1. conversion of adsorbed CCHO and adsorbed oxygen into adsorbed CCO and adsorbed OH on Ir(211): rev-vdW-DF2 (remark: this method missed its lab check) ΔE‡ from the separately adsorbed reactants 1.62 eV
2. conversion of adsorbed CH3C(C)C(CH)CH2 and adsorbed oxygen into adsorbed CH3C(C)C(C)CH2 and adsorbed OH on Ru(10-15): r²SCAN+rVV10//rev-vdW-DF2 (remark: the same calculation in rev-vdW-DF2 missed its lab check) ΔE‡ from the separately adsorbed reactants 1.50 eV
3. the reaction MoO2Br2* + Si* → MoO2Br* + SiBr* on Si-terminated Mo3Si(110): r²SCAN+rVV10//rev-vdW-DF2 (remark: the same calculation in rev-vdW-DF2 missed its lab check; the saddle has no imaginary mode on a rigid slab; the barrier may be too low, as DFT didn't follow the whole path) ΔE‡ from the separately adsorbed reactants 0.94 eV
4. surface reaction NH3(ads) + F(ads) → NH2(ads) + HF(ads) on N-terminated ε-TaN(10-11): RPBE//rev-vdW-DF2 (remark: the saddle has no imaginary mode on a rigid slab; a reactant or product has no intact minimum) ΔE‡ from the separately adsorbed reactants 2.12 eV
5. zinc-assisted abstraction MoCl4* + Zn* → MoCl3* + ZnCl* on Mo(110) precovered with 14.3 Zn per nm², 1.12 nm² of surface per periodic cell: optB88-vdW//rev-vdW-DF2 (remark: the same calculation in rev-vdW-DF2 missed its lab check on clean surfaces' barriers) ΔE‡ from the separately adsorbed reactants 0.53 eV
6. the reaction acac* + CH3OH* → Hacac* + CH3O* on Rh(111), Hacac: acetylacetone (enol), acac: acetylacetonate: rev-vdW-DF2 (remark: this method missed its lab check; a lower minimum lies just before the saddle) ΔE‡ from the separately adsorbed reactants 0.21 eV
7. AlH(CH3)2* + TiBr4* ⟶ AlH(CH3)2Br* + TiBr3* step at the Al-terminated γ-TiAl (110) slab: r²SCAN+rVV10//rev-vdW-DF2 (remark: the same calculation in rev-vdW-DF2 missed its lab check; the energy of spin polarization is rev-vdW-DF2's; the barrier may be too low, as DFT didn't follow the whole path; the slab's lower magnetic state isn't used) ΔE‡ from the separately adsorbed reactants 1.54 eV
8. the reaction W(N(CH3)2)* + O* → W(CH3NCH2)* + OH* on W(110): rev-vdW-DF2 (remark: this method missed its lab check) ΔE‡ from the separately adsorbed reactants 1.68 eV